DFT results

Calculations on Ge3ZrO8 (space group P-42m, no. 111) with SevenNet-0 (machine-learned potential) yield a volume of 10.6 Å³/atom.